Computed values

Interstitial hydrogen paired with a substitutional nitrogen impurity at the oxygen site in baddeleyite-type HfO2 (defect charge 0, O site with CN = 3, host d(O–Hf) = 2.04–2.14 Å) was studied in r2SCAN, where its mean Bader charge on 2 Hf atoms at 2.2 Å from the defect centre equals 2.62 e, its q_Bader(Hf) for one atom 2.3 Å from the defect center equals 2.62 e, its q_Bader(O) for one atom 2.4 Å from the defect center equals -1.30 e, its mean Bader charge on 2 O atoms at 2.6 Å from the defect centre equals -1.36 e, its mean Bader charge on 2 O atoms at 2.7 Å from the defect centre equals -1.29 e and its q_Bader(O) for one atom 2.9 Å from the defect center equals -1.35 e.